When the Pt-Cu-Al compound PtCuAl3 [P3m1] is calculated with PET-OMAD-S (machine-learned potential), the formation enthalpy is -0.59 eV/atom.
We ran DFT (LDA) on the hafnium tantalum carbide HfTaC2 [P4/mmm] (remark: doubtful: it includes the strain energy of another functional's geometry) and found that its formation enthalpy is -0.90 eV/atom.
When Al2PN [P-4m2] is calculated with DFT-PBE, the formation enthalpy is -0.71 eV/atom.
As measured, TaAl (phase not stated) has a formation enthalpy of -19.2 kcal/mol (298 K). When the Ta-Al compound TaAl [R-3m] is calculated with LAK (remark: doubtful: it includes the strain energy of another functional's geometry), the formation enthalpy is -0.11 eV/atom.